Simulation summary

formula & case & method & remark & result \\
\hline
the reaction N2H4* → NH2NH* + H* on Ir(111) precovered with 1.9 (MeCp) per nm² & 1.61 nm² cell & optB88-vdW//rev-vdW-DF2 & not checked against measurements & reaction energy (each species adsorbed separately) -0.15 eV \\
Al(CH3)3_ads + RhCl(CO)2_ads → Al(CH3)3Cl_ads + Rh(CO)2_ads over Rh(211) & - & rev-vdW-DF2 & this method puts whole depositions too far uphill; a pose with a barely broken bond is lower & reaction energy (each species adsorbed separately) 0.76 eV \\
cyclo[C(CC)CCC(CH)CHCH]* + O* → cyclo[C(C)CCC(CC)CHCH]* + OH* on Ru(10-15) & - & optB88-vdW//rev-vdW-DF2 & not checked against measurements & reaction energy (each species adsorbed separately) 0.59 eV \\
surface reaction cyclo[CH(SiI3)CHCHCHCH](ads) → cyclo[CH(SiI2)CHCHCHCH](ads) + I(ads) on PtSi(011) (Si termination, b < a < c setting) & - & RPBE//rev-vdW-DF2 & not checked against measurements & reaction energy (each species adsorbed separately) -0.71 eV \\
Cu(CH3C(O)CHC(CH2)O)* → Cu* + CH3C(O)CHC(CH2)O* on Cu(111) & - & r²SCAN+rVV10//rev-vdW-DF2 & this method puts whole depositions too far uphill & reaction energy (each species adsorbed separately) 0.40 eV \\
the reaction MoO2I2* + Zn* → MoO2I* + ZnI* on Mo(110) & - & r²SCAN+rVV10//rev-vdW-DF2 & this method puts whole depositions too far uphill; a bond is so stretched that an adsorbate may be little more than its pieces & reaction energy (each species adsorbed separately) -0.02 eV \\
the reaction RhCl(PF3)2* + AlH3* → Rh(PF3)2* + AlH3Cl* on Al/Rh-terminated RhAl(110) & - & RPBE//rev-vdW-DF2 & this method puts whole depositions too far uphill & reaction energy (each species adsorbed separately) -1.18 eV \\
conversion of adsorbed H2O and adsorbed chlorine into adsorbed HCl and adsorbed OH on Co(0001) & - & r²SCAN+rVV10//rev-vdW-DF2 & not checked against measurements & reaction energy (each species adsorbed separately) 1.14 eV \\
CHCHCCH* dissociation to CHCHC* and CH* on the mixed Ni/Si termination of NiSi(010) (b < a < c setting) & - & r²SCAN+rVV10//rev-vdW-DF2 & not checked against measurements & reaction energy (each species adsorbed separately) -0.18 eV \\
reaction TiCl4* + Si* → TiCl3* + SiCl* on Si-terminated C49-TiSi2(021) (axes a < c < b) & - & r²SCAN+rVV10//rev-vdW-DF2 & this method puts whole depositions too far uphill; the surface itself rearranges & reaction energy (each species adsorbed separately) -1.34 eV \\
H-covered AlN(0001) & reaction Mg(C5H5)2(g) + H* → MgC5H5* + C5H6(g) (exchange with a surface group; the molecule's C atom bonds to the surface group's H atom, and the rest of the molecule stays on the surface) at a surface Al atom, H on three top atoms in four, 1.00 nm² cell & RPBE//r²SCAN+rVV10 & not checked against measurements; other bonds change too; the product isn't quite the equation's & reaction energy (from the separated reactants to the separated products) 1.04 eV; desorption energy of the gaseous product 2.00 eV \\
amorphous Si28B24N54C8H10 cell representing SiBCN with 8 at.% H & reaction Si-C + NH3 → Si-NH2 + H-C of one molecule with one Si-C bond, at one 1.77 Å bond picked for a low transition state and for a low product, with the attacked Si bonded to 2 N and 1 C, and the leaving C to 1 B and 2 Si at angles of 110° and 117° to the bond & r²SCAN on r²SCAN+rVV10 geometries & the same calculation in r2SCAN+rVV10 missed its lab check on reaction energies; the glass is a bond-switching model; other bonds change too; this glass's gap and easiest reactions may be those of defects; the attacked bond doesn't fully break & reaction energy (from the free gas and the empty glass, negative if favourable) -2.28 eV \\